1. tetragonal CuAl$_2$ [I4/mcm], $\mathrm{H_{i}}$ diffusion: r²SCAN (remark: not checked against measurements; in at least one functional the barrier is too small to resolve) migration barrier for diffusion along [001] (without zero-point energy) 0.08 eV, migration barrier for diffusion along [001] (with zero-point energy) 0.02 eV
2. AB-type thermal ALD process for Mo$_3$Si on Si-terminated Mo$_3$Si(110) (A = Mo(N(CH$_3$)$_2$)4, B = Si$_3$H$_8$), doses: 10 Pa for 2 s then 100 Pa for 10 s, with 5 s purges: a mean-field microkinetic model on RPBE//rev-vdW-DF2 (worse than guessing on published processes) (remark: this model missed its lab check; growth from the precursor alone may be false; the model has no sink for the precursor's carbon, so any that stays limits growth; saturation is unsure, as dense layers rebuild the surface; no growth of Mo3Si; that may be false, as this functional puts deposition too far uphill) net Mo growth per cycle (100 °C) 0.00 atoms/nm², net Si growth per cycle (100 °C) 0.00 atoms/nm², net Mo growth per cycle (200 °C) 0.00 atoms/nm², net Si growth per cycle (200 °C) 0.00 atoms/nm², net Mo growth per cycle (300 °C) 0.00 atoms/nm², net Si growth per cycle (300 °C) 0.00 atoms/nm²
3. argutite (GeO$_2$), $\mathrm{v_{Ge}}$, charge 0, spin 1, about Cs symmetry, nucleus: Ge with 6 O at 1.73 to 2.17 Å, 2.96 Å from the atom with the most spin: HSE06 (remark: a lower, rearranged state exists; the state is in doubt; the ground state is unsure; the isotropic part lacks core polarization) principal ⁷³Ge hyperfine value (smallest in size) 5.19 MHz, principal ⁷³Ge hyperfine value (middle in size) 6.32 MHz, principal ⁷³Ge hyperfine value (largest in size) 6.46 MHz
4. monoclinic (P21/c) ZrO2 with Gd on 6.25% of the cation sites and compensating vacancies on 1.56% of the O sites, clamped to the polar phase's (111) plane at +1% biaxial strain, in its own lowest orientation, one quasi-random Zr30Gd2O63 cell: PBEsol (remark: not checked against measurements) energy relative to the polar Pca21 film 27.9 meV per formula unit
5. bare Ru(0001), reaction RuO4 → RuO3* + O* at a full inhibitor layer of iodoethane (bound by EtI → C2H4* + I* + ½ H2; 2.5 per nm²), less one molecule per cell,, 1.57 nm² cell: rev-vdW-DF2//r2SCAN+rVV10 (remark: not checked against measurements; its electronic state is in doubt) reaction energy (from the separated reactants to the adsorbed products) -4.82 eV
6. Si4O5N2 on Si(001), Si dangling bond (backed by three Si, a centre of the Pb family) near the interface, 0.9 Å into the Si from interface 1, total charge 0, reaction: Si-H + HF → Si-F + H2: r²SCAN (remark: one path at one site in one model; the reactants have a lower arrangement; not checked against measurements) forward barrier 1.32 eV, reaction energy (final less initial state) -0.64 eV
7. Ag [Fm-3m], H migration by the interstitial mechanism, path: the lowest for long-range travel: RPBE (remark: a rival form or path lies close; the same calculation in PBEsol missed its lab check) migration volume (positive if pressure raises the barrier) 2.5 Å³, slope of the migration barrier with tensile biaxial strain in the (111) plane (minimum over orientations) -22 meV/%, slope of the migration barrier with tensile biaxial strain in the (111) plane (maximum over orientations) -10 meV/%, slope of the migration barrier with tensile strain under uniaxial stress along [100] -2 meV/%
8. gaseous RuS, name: ruthenium monosulfide: ωB97M-V without VV10//ωB97X-D3(BJ) (remark: not checked against measurements) mean static electronic polarizability 9.37 Å³
9. the reaction WOCl4* + SiH3* → WOCl3* + SiH3Cl* on Si-terminated tetragonal WSi2(112): r2SCAN+rVV10//rev-vdW-DF2 (remark: the same calculation in rev-vdW-DF2 missed its lab check; further bonds break past the saddle) activation barrier from the separately adsorbed reactants 1.18 eV
10. gaseous dmbd, name: 2,3-dimethyl-1,3-butadiene: ωB97M-V//ωB97X-D3(BJ) C 2p share of the orbital emptied by vertical ionization 96 %, root-mean-square radius of the orbital emptied by vertical ionization 2.0 Å
11. amorphous Al2O3 with 7.2 OH per nm², (3-aminopropyl)triethoxysilane adsorbed, 1.11 nm² cell: transition-state theory on r2SCAN+rVV10 (remark: not checked against measurements; crowded by its periodic images; one patch of a glass that a learned potential made; the slab has a lower form) Arrhenius activation energy of molecular desorption (250 °C) 2.17 eV, log10 of the prefactor of molecular desorption in s⁻¹ (250 °C) 21.3, log10 of the rate constant of molecular desorption in s⁻¹ (150 °C) -4.6, log10 of the rate constant of molecular desorption in s⁻¹ (250 °C) 0.4, log10 of the rate constant of molecular desorption in s⁻¹ (350 °C) 3.7, log10 of the rate constant of molecular desorption in s⁻¹ (450 °C) 6.1
12. Si on C's site near the interface of SiO2 on the polar faces of 4H-SiC, 6.4 Å into the 4H-SiC from interface 1, the Si face, (0001), of 4H-SiC against SiO2, at a site bonded to 4 Si: HSE06 (remark: one site in one model) net spin moment (charge state +1) 1 μB, length of the Si atom's shortest bond, to Si (charge state +1) 2.169 Å, intrinsic atomic orbital (IAO) charge of the Si atom (charge state +1) -0.12 e, largest Hirshfeld spin of one atom, on Si (charge state +1) 0.22 μB